Simulation summary

At the r2SCAN level, the (101̄1) surface of NaPt₃B in P6/mmm (top layer 3 Pt, then B) shows a vacuum work function of 4.86 eV.